TeSe₂ (space group C2) by HSE06+D3 -> calculated smallest direct gap 1.810 eV
AgCN4H4 (space group P-1), neutral H interstitial, 40-atom cell, from the pure elements by HSE06+D3(BJ) (remark: doubtful: it includes the strain energy of another functional's geometry) -> formation energy 1.0 eV
TiSiSb, (100) film, about 9 Å thick (on the ordered crystal's own axes), with V for the outermost Ti by DFT-HSE06 -> density of states within about 0.2 eV of the Fermi level 0.400 states/eV per atom, spin polarisation near the Fermi level -16.78 %, largest spin moment on one atom 1.960 μB
YRh7 (space group Fm-3m), Pd substituting for Rh (next to 12 Rh), 1 in 28 by SOGGA -> substitution energy 0.3 eV